Calculated properties

## CuTa$_3$ (P4/mmm)
r2SCAN meta-GGA results
mass density: 15.28 g cm⁻³
ΔE vs. competing phases: 92 meV per atom
E$_{coh}$: 6.86 eV/atom
N(E$_F$): 0.88 per eV per atom

## Zn$_3$Rh$_4$Mn (Pmmm)
r2SCAN meta-GGA results
bulk modulus B: 191 GPa